Computed values

HgMoO4 (C2/c) was studied in DFT-PBEsol, where its electron effective mass equals 0.75 m_e.
Within GLLB-SC, TePCl (P3m1) is found to have an electron effective mass of 0.22 m_e.
Ag2MgSiTe4 (I-4) was studied in DFT-PBEsol, where its electron effective mass equals 0.10 m_e.
alpha-SnSe (Pnma) (+1.2% shear strain between [100] and [010]) was studied in r2SCAN+rVV10, where its electron effective mass equals 0.21 m_e.
Within DFT-HSE06, scheelite-type GdAsO4 is found to have an electron effective mass of 0.45 m_e.
Within LAK, SrZrN2 (I-42d) (under 3 GPa) is found to have an electron effective mass of 0.65 m_e.
Within DFT (LDA), Al2ZnSnN4 (Pm) (on the lattice of Sc2ZnSnN4) is found to have an electron effective mass of 0.13 m_e.
Si2H6Cl5SeTa (Cmc21) was studied in r2SCAN+D3(BJ) (remark: doubtful), where its electron effective mass equals 5.45 m_e.
Within HISS, C8H5ClN4 (P-1) (at 1.5 GPa) (remark: doubtful) is found to have an electron effective mass of 1.41 m_e.
In2Si2O7 (Fd-3m) (+2% biaxial (001) strain at constant perpendicular cell length) was studied in GAM, where its electron effective mass equals 0.25 m_e.
Within GLLB-SC, Zn2Cd2SSeTe2 (Amm2) (-2.4% biaxial strain in the (001) plane) is found to have an electron effective mass of 0.11 m_e.
Within DFT-PBEsol, Al3GaBP5 (Cm) (+2% uniaxial strain along [001], other dimensions held) is found to have an electron effective mass of 0.33 m_e.
Within r2SCAN+rVV10, PbGe6Se3Te4 (R3m) is found to have an electron effective mass of 0.38 m_e.
Within r2SCAN+D3(BJ), H3Se2 (P1) (under 4 GPa) is found to have an electron effective mass of 0.30 m_e.
Within rev-vdW-DF2+U, Rb2Na2Ag2SbP (Pm) is found to have an electron effective mass of 0.25 m_e.
Pb4HgS5 (I4) was studied in WC, where its electron effective mass equals 0.22 m_e.